Calculations on the first intermediate in the aqueous cleavage of the Sn-O bond of Sn(OH)3-OSn(OH)3 (a cluster model of SnO2) by H3PO4 (1 further explicit water, etchant at 1 mol/L, a path on which the metal first binds the new group; at this point: with the bond whole and a new group other than water on the metal) with ωB97M-V/SMD//B3LYP-D4 yield a Sn-O Wiberg bond order (bond to the leaving group) of 0.68, an intrinsic atomic orbital charge on the central Sn of 1.98 e and an intrinsic atomic orbital charge on the leaving O of -1.04 e.
With LAK on r2SCAN geometries, we obtain for Cd-substituted GaAlAs₂ (P-4m2, 6.25% of Ga atoms replaced, dopant density 6.8×10²⁰ cm⁻³) (ordered alloy, periodically repeated neutral dopants, lattice constants fixed at the undoped r2SCAN values, no SOC) (remark: the same calculation in HSE06 missed its lab check) an optical effective mass along c (undoped host with as many holes in rigid bands) of 0.498 m_e and an optical effective mass perpendicular to c (undoped host with as many holes in rigid bands) of 0.499 m_e.
Calculations on a C atom (bonded to O and 2 C, and to O of the surface) of intact adsorbed hexafluoroacetylacetone (enol) on bare Cu2O(111) (coverage 0.81 per nm²) with r2SCAN on r2SCAN+rVV10 geometries (remark: another termination may be more stable; the surface is metastable, as it has a lower form; includes a rearrangement of the slab; at best metastable, as a reacted form is lower; less sure, as electrons probably drifted into a level that the hole pulls down) yield a Bader charge of C (with the core hole, counting its charge) of -0.02 e and an adsorbate's gain of Bader electrons with the core hole (which overstates the charge transfer) of 0.65.
Calculations on Zr on Hf's site in HfO2 (space group Pca21) (net spin 0 μB at charge 0 and 1 μB at charge -1) with HISS (remark: from an extrapolated curve; such barriers missed their lab check, and real ones can be far lower) yield a classical capture barrier from the configuration-coordinate curves (electron capture at charge 0) of 0.03 eV and a Marcus capture barrier (electron capture at charge 0) of 0.03 eV.
With RPBE at r2SCAN's lattice, we obtain for N on O's site next to a vacancy of O in wurtzite ZnO (space group P63mc) (charge +1, Cs symmetry) a mean distance from N to 4 Zn neighbours (for the defect's N) of 1.907 Å.
With r2SCAN, we obtain for sulfur trapped by the aluminum vacancy in NbAl₃ (niobium trialuminide) (space group I4/mmm) (minimum-energy Al position, S coordination: 4 Nb + 8 Al) (remark: rough, from a coarse k-mesh) a relaxation volume of -1.3 Å³.
With optB86b-vdW on r2SCAN geometries, we obtain for Ge migration by the vacancy mechanism in RhAl (space group Pm-3m) (on Al's site, paired with a vacancy of Al) (remark: not checked against measurements) a solute-vacancy binding energy (positive if they attract) of 0.37 eV.
With r2SCAN, we obtain for Cr on Ti's site in Ti2AlN (space group P63/mmc) (remark: not checked against measurements) a solution energy (against bulk Cr and bulk Ti) of 1.82 eV.
With r2SCAN+rVV10//rev-vdW-DF2, we obtain for cyclo[CH(SiI₃)CHCHCHCH]* → cyclo[CH(SiI₂)CHCHCHCH]* + I* on the Si/Ti-terminated C54-TiSi₂(131) surface (axes a < b < c) (remark: not checked against measurements) a reaction energy (each species adsorbed separately) of -2.32 eV.
With r2SCAN, we obtain for GaSb (F-43m) with Si on 1.56% of the Sb sites (2.7×10²⁰ cm⁻³) (periodic array of neutral dopants, at the undoped r2SCAN+rVV10 lattice, no spin-orbit coupling) (remark: not checked against measurements) an energy of the conduction valley at L relative to the band edge (undoped host) of 0.194 eV, a change on doping in the energy of the conduction valley at L relative to the band edge of -0.004 eV, an energy of the conduction valley at 0.81 of the way from Γ to X relative to the band edge (undoped host) of 0.558 eV and a change on doping in the energy of the conduction valley at 0.81 of the way from Γ to X relative to the band edge of -0.006 eV.
With r2SCAN+rVV10, we obtain for one CH4 molecule on free-standing monolayer h-BN with a 13-atom hole (the three rings about one B) whose 9 rim atoms each carry one H (in its physisorption well on the way out) a distance of its centre of mass from the sheet's mid-plane of 1.06 Å, a lateral distance of its centre of mass from the defect's centre of 0.04 Å, a Bader charge of the molecule of 0.00 e, a shortest distance from the molecule's H to the sheet's H of 2.45 Å, a longest C-H bond length in the molecule of 1.093 Å and a largest displacement of an atom of the sheet of 0.86 Å.
With HISS, we obtain for a near-interface Si dangling bond with three O back-bonds at SiO₂/Si-strained Si₀.₅Ge₀.₅(001) (3.6 Å into the amorphous SiO2 from interface 2, total charge 0, reaction: Si-Cl + H2O → Si-OH + HCl) (remark: one path at one site in one model; not checked against measurements) a reverse barrier of 1.46 eV.
With RPBE on rescaled rev-vdW-DF2 geometries, we obtain for inward boron diffusion at WSi₂(112) (tetragonal phase, Si-terminated) (1.2 B/nm², most stable site at depth ≤ 2.15 Å → most stable site at 2.15–4.3 Å depth) (remark: not checked against measurements; a lower route may have been missed; the saddle leads to a state with a displaced host atom) an overall barrier (without zero-point energy) of 1.14 eV.
Calculations on S replacing a dangling-bond N atom whose three back-bonds go to Ga, near the Si₃N₄/GaN interface on the polar faces of GaN (d = 1.0 Å into GaN, interface 2: N-polar GaN(0001̄)/Si₃N₄) with HSE06 (remark: one site in one model; shallow levels aren't counted; the carrier is trapped on other atoms nearby) yield a stable charge with the Fermi level at the VBM of GaN of 2 e and a stable charge with the Fermi level at the CBM of GaN of 0.00 e.
With r2SCAN+rVV10 on r2SCAN geometries, we obtain for an extra Zn atom in amorphous ZrSiO4 (Fermi level at mid-gap) (remark: not checked against measurements; a learned potential made the glass) a most stable charge state of 2 e.
Calculations on O_i near the SiO₂/Si₀.₇₅Ge₀.₂₅(110) interface, Si₀.₇₅Ge₀.₂₅ strained to Si (depth of 3.3 Å in amorphous SiO₂ from interface 1, 2 Si neighbor(s) in charge state 0, 2 Si neighbor(s) in charge state -2) with TASK (remark: one site in one model; one charge is only metastable; its rebonding leaves an atom further out short of a bond; not converged with the cell's size; the same calculation in HSE06 missed its lab check) yield a transition level above valence band of Si0.75Ge0.25 (-1/-2) of 0.87 eV.